Computed values

We ran r2SCAN+rVV10 on Be4PoSe3 in I-42m and found that its bulk elastic modulus is 72 GPa.
We ran DFT (r2SCAN) on Sr3BeO4 in R-3c and found that its bulk elastic modulus is 94 GPa.
We ran DFT (r2SCAN) on Mg3Al2As4 in P-42m and found that its bulk elastic modulus is 60 GPa.
When Li2NiGa in F-43m is calculated with DFT-PBEsol, the bulk elastic modulus is 74 GPa.
When FrNb3O6 in R-3 is calculated with r2SCAN+rVV10, the bulk elastic modulus is 84 GPa.
When Ba4MgHf3O11 in Pmmm is calculated with DFT (r2SCAN), the bulk elastic modulus is 145 GPa.
We ran DFT (LDA) on ScHf5Pd16Si7 in I4mm and found that its bulk elastic modulus is 209 GPa.
We ran DFT (r2SCAN) on NaFe4Pt2 in P42/mnm and found that its bulk elastic modulus is 114 GPa.
We ran DFT (r2SCAN) on Ni2Pd6Au3ZnAl6 in Cm and found that its bulk elastic modulus is 162 GPa.
When GeWO4 in C2/m is calculated with r2SCAN+rVV10, the bulk elastic modulus is 284 GPa.
We ran DFT (r2SCAN) on NaCo2PtGeO8 in C2/m and found that its bulk elastic modulus is 66 GPa.
When RuO4 in I-43m is calculated with DFT (r2SCAN), the bulk elastic modulus is 7 GPa.
We ran r2SCAN+rVV10 on Pt2Ga2Al in P3m1 and found that its bulk elastic modulus is 170 GPa.
When Ti4C3 in Pm-3m is calculated with DFT (r2SCAN), the bulk elastic modulus is 230 GPa.
When KNaSbAsF10 in P1 is calculated with r2SCAN+rVV10, the bulk elastic modulus is 15 GPa.
We ran DFT (r2SCAN) on YMg3N3 in P-31m and found that its bulk elastic modulus is 122 GPa.
We ran r2SCAN+U on Al3MoO6 in R32 and found that its bulk elastic modulus is 239 GPa.
When half-Heusler TaCoSn is calculated with DFT-PBEsol, the bulk elastic modulus is 182 GPa.
When EuMg7Ga8Al8O32 in C2 is calculated with DFT (r2SCAN), the bulk elastic modulus is 195 GPa.
When Mg24Zn4CrV3O32 in P4/mmm is calculated with r2SCAN+U, the bulk elastic modulus is 171 GPa.
When Pb2HfO6 in P21/c is calculated with r2SCAN+rVV10, the bulk elastic modulus is 130 GPa.
We ran r2SCAN+U on Ni5Ta3O12 in R-3 and found that its bulk elastic modulus is 182 GPa.
When BeSnAs2 in P-4m2 is calculated with DFT (r2SCAN), the bulk elastic modulus is 69 GPa.
We ran r2SCAN+rVV10 on Mg7Hg8TcSe8S8 in R3m and found that its bulk elastic modulus is 54 GPa.
We ran DFT (r2SCAN) on KPt5 in P6/mmm and found that its bulk elastic modulus is 161 GPa.
We ran r2SCAN+U on MgNiMn3O8 in R-3m and found that its bulk elastic modulus is 118 GPa.
We ran r2SCAN+rVV10 on CsSc16Hf6Te36 in R3 and found that its bulk elastic modulus is 38 GPa.
When Ti5CuAl3 in P63/mcm is calculated with DFT (r2SCAN), the bulk elastic modulus is 118 GPa.
When ordered Mg0.75Zn0.25O in P63/mmc is calculated with r2SCAN+rVV10, the bulk elastic modulus is 145 GPa.
We ran DFT (r2SCAN) on Sc5ZrC4 in C2/m and found that its bulk elastic modulus is 118 GPa.
When Ti13Se8S18 in P-3m1 is calculated with r2SCAN+rVV10, the bulk elastic modulus is 40 GPa.
We ran DFT (r2SCAN) on V2O(PO4) in I41/amd and found that its bulk elastic modulus is 178 GPa.